Simulation summary

Compound	Symmetry	System	Functional	Remark	Result
gaseous ZnMe(CH2tBu)	-	name: methyl(neopentyl)zinc	ωB97M-V//ωB97X-D3(BJ)	-	change in the cation's energy on relaxing from the neutral's geometry -0.52 eV
SiHI3* on TiSi2(131) (C54 phase, Si/Ti termination, cell with a < b < c)	-	-	optB88-vdW//rev-vdW-DF2	the same calculation in rev-vdW-DF2 missed its lab check on binding energies; an adsorbate has partly split; some starts fell apart, so it may be short-lived	harmonic free energy of adsorption at 10 Pa (200 °C) -1.30 eV; harmonic free energy of adsorption at 10 Pa (300 °C) -1.05 eV; harmonic free energy of adsorption at 10 Pa (400 °C) -0.79 eV
the reaction CHNHCHC* → CCHNHC* + H* on Ni(111)	-	-	r2SCAN+rVV10//rev-vdW-DF2	not checked against measurements	reaction energy (each species adsorbed separately) -0.31 eV
a-GaZnO (Ga:Zn = 2:1)	-	Ga atom (bonded to 5 O; 3.55 Å from the defect) at interstitial H (charge -1; as a hydroxyl; nearest metals Zn at 2.4 Å, Zn at 2.5 Å, Zn at 2.6 Å, Zn at 2.8 Å and Ga at 2.8 Å)	HSE06 on r2SCAN geometries	such values missed their lab check; a learned potential made the glass; metals trap two of the electrons, and in HSE06 such forms are almost never as stable as charge +1; includes a lasting rearrangement of the glass	quadrupole coupling C_Q of ⁷¹Ga -17.3 MHz
Ge (germanium)	-	H interstitial defect, -1 charge state, 1 × 10²⁰ defects per cm³, excluding phonon scattering by free carriers	HSE06 (partly with r2SCAN force constants) + T-matrix and Boltzmann transport	the same calculation in r2SCAN missed its lab check on dopants that give free carriers; from a small supercell, whose images affect the defect strongly	mean phonon-defect scattering rate (0.5 THz) 0.020 ns⁻¹; mean phonon-defect scattering rate (1 THz) 0.40 ns⁻¹; mean phonon-defect scattering rate (1.5 THz) 5.0 ns⁻¹; mean phonon-defect scattering rate (2 THz) 44 ns⁻¹; mean phonon-defect scattering rate (3 THz) 26 ns⁻¹; mean phonon-defect scattering rate (4 THz) 17 ns⁻¹
gas-phase dissociative electron attachment e⁻ + InEtCl → InEt + Cl⁻	-	-	r2SCAN-D4//ωB97X-D3(BJ)	not checked against measurements	thermochemical threshold energy at 0 K -0.43 eV
bare Mo(110)	-	reaction SiH2(NEt2)2 → SiH(NEt2)2* + H* (SiH2(NEt2)2 = bis(diethylamino)silane), 1.12 nm² cell	optB88-vdW//r2SCAN+rVV10	not checked against measurements	reaction energy (from the separated reactants to the adsorbed products) -3.28 eV
reaction Ru(C6H6)(chd)* → Ru(chd)* + C6H6* on Ru(0001) precovered with 7.5 O per nm²	-	1.59 nm² cell, chd: 1,3-cyclohexadiene	harmonic transition-state theory on RPBE//rev-vdW-DF2	DFT didn't follow the whole path; the saddle is mainly another motion than the bond's breaking; may be too fast, as any rise to the separated fragments isn't counted; the reactant is unbound in this method, so this means little	log10 of the forward rate constant in s⁻¹ (200 °C) -0.2; log10 of the forward rate constant in s⁻¹ (300 °C) 2.0; log10 of the forward rate constant in s⁻¹ (400 °C) 3.6
amorphous SiO2 with 4.1 OH per nm²	-	reaction O-H* + MoO2Cl2 → O-MoO2Cl* + HCl at a full inhibitor layer of methanesulfonic acid (bound by MeSO3H + OH* → CH3SO3* + H2O; 3.4 per nm²), less one molecule per cell,, 1.45 nm² cell	rev-vdW-DF2//r2SCAN+rVV10	not checked against measurements; one patch of a glass that a learned potential made; the slab has a lower form	transition-state energy (relative to the separated reactants) 0.49 eV; activation barrier (from the adsorbed state) 1.08 eV; reaction energy (from the separated reactants to the adsorbed products) 0.48 eV; reaction energy (from the separated reactants to the separated products) 0.09 eV
a C dangling bond (backed by three C, a C on a Si site of the top layer) near the interface of SiO2 on the polar faces of 4H-SiC (model 4)	-	0.9 Å into the 4H-SiC from interface 1, the Si face, (0001), of 4H-SiC against SiO2, total charge 0, reaction: among the atoms of C• + NH3, a step that breaks Si-N and forms C-N	DFT-HSE06	one path at one site in one model; a more direct path may be much lower; not checked against measurements	forward barrier 0.77 eV
H interstitial in amorphous InGaZnO4 (cooling rate 3 K/ps)	-	charge state q = +1, hydroxyl with r(O–In) = 2.12, 2.14 Å and r(H···O) = 1.81 Å to the next O	DFT-r2SCAN	a learned potential made the glass; this method's wavenumbers just missed their lab check	harmonic O-H stretch wavenumber 3406 cm-1; O-H bond length 0.980 Å; Bader charge of H 0.61 e
gaseous Cu(hfac)(PH3)	-	hfac: hexafluoroacetylacetonato	PBE0-D3(BJ)	-	dipole moment 5.56 D; HOMO energy -6.98 eV; calculated HOMO-LUMO gap 4.78 eV; zero-point energy 247.6 kJ/mol; standard entropy at 298 K 563 J/(mol K); harmonic wavenumber of the strongest infrared band 1191 cm-1
one Sb atom on free-standing pristine monolayer 1T-ZrS2	-	where it lands, in a periodic sheet of 48 atoms	r2SCAN+rVV10	the spin state depends on the k-mesh	highest filled level relative to the vacuum (on the atom's side) -4.94 eV; lowest empty level relative to the vacuum (on the atom's side) -4.86 eV
clean (111) facet of Pt	-	tetrakis(dimethylamido)molybdenum adsorbed, at a gas pressure of 10 Pa, in a 1.07 nm² simulation cell	transition-state theory on rev-vdW-DF2//r2SCAN+rVV10	this method missed its lab check on desorption; its electronic state is in doubt	log10 of the equilibrium fractional coverage by the intact molecule, ignoring reactions (250 °C) 0.0
Al(C2H5)Br2* → AlBr2* + C2H5* on Al/Sc-terminated Al3Sc(111)	-	-	r2SCAN+rVV10//rev-vdW-DF2	the same calculation in rev-vdW-DF2 missed its lab check	activation barrier from the adsorbed reactant 0.94 eV; energy of the transition state relative to the gas-phase reactant -1.17 eV
O at the Σ9 (111)/(-1-15)[1-10] asymmetric tilt grain boundary in fcc Cu	-	1.0 solutes per nm² of boundary	DFT-PBEsol	the same calculation in r2SCAN missed its lab check; a lower structure may exist	segregation energy from its most stable site in bulk Cu (negative if bound) (most stable site) -0.85 eV
CoSi2 (cobalt disilicide)	Fm-3m, cubic	Ni diffusion by exchange with a vacancy, Co sublattice, paired with V_Co, rich limits at the elemental references or the onset of spontaneous vacancy formation, other compounds not considered	optB86b-vdW on r2SCAN geometries	the same calculation in r2SCAN missed its lab check; an upper bound; diffusion in real samples may be far faster	activation energy of diffusion with equilibrium vacancies (Co-rich) 4.61 eV; activation energy of diffusion with equilibrium vacancies (Si-rich) 3.27 eV
OH-terminated amorphous Al2O3 (7.2 OH nm⁻²)	-	C atom (in CH3; bonded to 3 H, and to O of the surface) of reacted CH2 (turned into CH3 (with H from the slab, on O)), at a coverage of 0.90/nm²	r2SCAN on r2SCAN+rVV10 geometries	one small patch, and a learned potential made the glass; the surface is metastable, as it has a lower form; other products may be lower	Bader charge of C (ground state) 0.47 e; Bader charge of C (with the core hole, counting its charge) -0.58 e; adsorbate's gain of Bader electrons with the core hole (which overstates the charge transfer) 0.60
anatase cell of 8 TiO2 units in which aluminum replaces 2 of the titanium atoms and 1 oxygen atom is missing	-	lowest arrangement found, (001) film at 0% biaxial strain, space group P-1, the ideal anatase cell's axes a ≤ b	PBEsol on r2SCAN+rVV10 geometries	not checked against measurements; the anatase cell is partly reconstructed	mean Born effective charge of O along a -2.50 e; mean Born effective charge of O along b -2.43 e; mean Born effective charge of O along c -2.46 e
GaAs (gallium monoarsenide)	-	As antisite on the Ga site, total spin moment of 0 μB in the +2 charge state and 1 μB in the +1 charge state	DFT-HSE06	-	transition level above valence band (+2/+1) 0.49 eV; transition level below conduction band (+2/+1) 0.86 eV
ZnO (zinc monoxide)	-	N–vacancy defect pair (N_O–V_Zn), charge 0, spin 1/2, about C1 symmetry, nucleus: Zn with 3 O at 1.96 to 1.99 Å and 1 N at 1.99 Å, 1.99 Å from the atom with the most spin	DFT-HSE06	this charge is never the stable one	net spin on the atom (in its Voronoi cell) 0.011 electrons; net s spin on the atom (in its PAW sphere) -0.003 electrons; net d spin on the atom (in its PAW sphere) 0.012 electrons
cleavage of fluorine from surface-bound SiF3I, with SiF2I and F both staying adsorbed, on tetragonal WSi2(112) terminated by silicon	-	-	RPBE//rev-vdW-DF2	the reactant is unbound in this method, so this means little	activation barrier from the adsorbed reactant 1.18 eV
monoclinic zirconium(IV) oxide	-	substitutional Ce on the Zr site, atoms exchanged with reservoirs of the pure elements	DFT-HSE06	a hybrid suits this metal reservoir poorly; not checked against measurements	formation energy with Fermi level in mid gap 0.33 eV; most stable charge with Fermi level in mid gap 0.00 e; formation energy with Fermi level at valence band top (charge +2) -0.82 eV; formation energy with Fermi level at valence band top (charge 0) 0.33 eV; formation energy with Fermi level at valence band top (charge -1) 3.90 eV
polar orthorhombic (Pca21) HfO2 with Sc on 12.5% of the cation sites and compensating vacancies on 3.12% of the O sites	-	(111) film at -2% biaxial strain, one quasi-random Hf28Sc4O62 cell	r2SCAN+rVV10	not checked against measurements	mean static permittivity (at fixed strain) 21.3; static permittivity normal to the film (at fixed strain) 22.3; mean optical permittivity 4.68; static permittivity along the long axis a (at fixed strain) 18.5; static permittivity along b (at fixed strain) 20.9; static permittivity along the polar axis c (at fixed strain) 24.5